When LaRh4In6 [I-42m] is calculated with r2SCAN, the formation enthalpy is -0.5 eV atom⁻¹.

We ran r2SCAN+U+rVV10 on CsTlMn2Br6 [C2/c] and found that its formation enthalpy is -1.3 eV atom⁻¹.

When Ag2ZnNiF6 [P-1] is calculated with r2SCAN+U, the formation enthalpy is -2.0 eV atom⁻¹.

When Y8GeTe4S3 [R-3m] is calculated with r2SCAN+rVV10, the formation enthalpy is -1.8 eV atom⁻¹.

We ran r2SCAN on Na2BaPa2O7 [I4/mmm] and found that its formation enthalpy is -3.3 eV atom⁻¹.

We ran r2SCAN+rVV10 on Na2FeSnS4 [I-4] and found that its formation enthalpy is -0.9 eV atom⁻¹.

When Mg3Ir2Ga [Fd-3m] is calculated with r2SCAN, the formation enthalpy is -0.5 eV atom⁻¹.

We ran r2SCAN on Ba2CrH7 [C2/c] and found that its formation enthalpy is -0.5 eV atom⁻¹.

When C4H12N4O7Zn [P-1] is calculated with r2SCAN+rVV10, the formation enthalpy is -0.4 eV atom⁻¹.

When TlCuScBr6 [C2] is calculated with r2SCAN+U+rVV10, the formation enthalpy is -1.2 eV atom⁻¹.

When Rb8Ni3O8 [C2/m] is calculated with r2SCAN+U, the formation enthalpy is -1.2 eV atom⁻¹.

When SrLaB12 [P4/mmm] is calculated with r2SCAN, the formation enthalpy is -0.6 eV atom⁻¹.

We ran r2SCAN on LaOSe [I4/mmm] and found that its formation enthalpy is -2.7 eV atom⁻¹.

When Fe14GaSi [P4/mmm] is calculated with r2SCAN, the formation enthalpy is 0.0 eV atom⁻¹.

When Na6ZnSn2 [C2/m] is calculated with r2SCAN, the formation enthalpy is -0.2 eV atom⁻¹.

When Ta3Pd2 [I4/mmm] is calculated with r2SCAN, the formation enthalpy is -0.3 eV atom⁻¹.

When K5AuF8 [I-4] is calculated with r2SCAN, the formation enthalpy is -2.5 eV atom⁻¹.

When TlInI2 [Amm2] is calculated with r2SCAN+rVV10, the formation enthalpy is -0.6 eV atom⁻¹.

We ran r2SCAN on Ba2RhIrO6 [C2/m] and found that its formation enthalpy is -1.8 eV atom⁻¹.

We ran r2SCAN on Zr2CrB6 [P6/mmm] and found that its formation enthalpy is -0.8 eV atom⁻¹.

When Tm5Sb3 [P6_3/mcm] is calculated with r2SCAN+rVV10, the formation enthalpy is -1.0 eV atom⁻¹.

When SrLaPd10 [Pmmm] is calculated with r2SCAN, the formation enthalpy is -0.5 eV atom⁻¹.

We ran r2SCAN+rVV10 on C24H16Cd2N14O6 [P-1] and found that its formation enthalpy is 0.0 eV atom⁻¹.

We ran r2SCAN on Gd5Si3C [P63/mcm] and found that its formation enthalpy is -0.6 eV atom⁻¹.

When Cs2Sc2PaTe6 [C2/m] is calculated with r2SCAN+rVV10, the formation enthalpy is -1.4 eV atom⁻¹.

When NiScInTe3 [Cmcm] is calculated with r2SCAN+rVV10, the formation enthalpy is -0.7 eV atom⁻¹.

When OsCl6 [P-31m] is calculated with r2SCAN+rVV10, the formation enthalpy is -0.6 eV atom⁻¹.

When NaTi3Bi5 [P6/mmm] is calculated with r2SCAN+rVV10, the formation enthalpy is -0.2 eV atom⁻¹.

We ran r2SCAN on Cs3K2ScF9 [P-3m1] and found that its formation enthalpy is -3.1 eV atom⁻¹.

We ran r2SCAN on ScMgHfAg [P4mm] and found that its formation enthalpy is -0.1 eV atom⁻¹.

We ran r2SCAN on AlCm3S6 [Cmc2_1] and found that its formation enthalpy is -2.0 eV atom⁻¹.

We ran r2SCAN on TiNiCuGa [F-43m] and found that its formation enthalpy is -0.4 eV atom⁻¹.